Simulation summary

PBEsol run on Lu4N2O3 (C2/m, no. 12) finished: static dielectric constant = 20